First-principles data

Task: estimate the HSEsol result for a (010) film of Ba2InPbP (about 10 Å thick (on the ordered crystal's own axes), with Al for the outermost In).
Answer: VBM depth below vacuum 3.34 eV

Q: What does TM give for a two-dimensional crystal of BiTe₂ (space group C2/m) (2-layer)?
A: The VBM depth below vacuum is 4.57 eV.

Experiment gives AlAs (F-43m) an ionisation energy of 6 eV.
Task: estimate the GGA-PBEsol result for the (110) surface of zinc-blende AlAs (space group F-43m) (12.1 Å film).
Answer: VBM depth below vacuum 5.36 eV

Task: estimate the r²SCAN result for the CsO₄Br(001) surface (space group I4₁/amd) (t_film = 11.1 Å).
Answer: VBM depth below vacuum 7.66 eV

Q: What does r²SCAN give for the KLi₂F₃(100) surface (space group I4/mmm) (t_film = 7.5 Å)?
A: The VBM depth below vacuum is 7.53 eV.

Q: What does r²SCAN give for the Sr₃In₂As₄(110) surface (space group C2/m) (t_film = 12.1 Å)?
A: The VBM depth below vacuum is 3.73 eV.

Q: What does HISS give for the (100) surface of BeCdSe2 (space group Pna21) (16.8 Å film)?
A: The VBM depth below vacuum is 6.71 eV.

Q: What does mBEEF give for a two-dimensional crystal of HgTeCl (space group P1̄) (3-layer)?
A: The VBM depth below vacuum is 5.71 eV.

Q: What does r²SCAN give for the (100) surface of MgCdZn3Te5 (space group Imm2) (4.4 Å film)?
A: The VBM depth below vacuum is 5.59 eV.

Q: What does PBEsol+D3 give for a sheet of Sn5S2Se8 (space group C2/m) (2 layers)?
A: The VBM depth below vacuum is 6.10 eV.

Task: estimate the GGA-PBEsol result for the PbCdSe₂(101̄0) surface (space group P6₃mc) (t_film = 3.7 Å).
Answer: VBM depth below vacuum 5.10 eV

Q: What does r²SCAN+rVV10 give for a two-dimensional crystal of Mn₂SnS₆ (space group C2/m) (1L nanosheet)?
A: The VBM depth below vacuum is 6.44 eV.

Task: estimate the HISS result for a (100) film of CuGa2AsTe2 (about 10 Å thick (on the ordered crystal's own axes)).
Answer: VBM depth below vacuum 4.60 eV

Q: What does AM05 give for the CuBiSF₂(110) surface (space group Cmcm) (t_film = 3.7 Å)?
A: The VBM depth below vacuum is 5.56 eV.

Task: estimate the GGA-PBEsol result for the GaAl₄N₅(100) surface (space group I4̄) (t_film = 10.4 Å).
Answer: VBM depth below vacuum 5.74 eV

Q: What does r²SCAN+SOC give for the CaHgO₂(112̄0) surface (space group R3̄m) (t_film = 3.6 Å)?
A: The VBM depth below vacuum is 5.89 eV.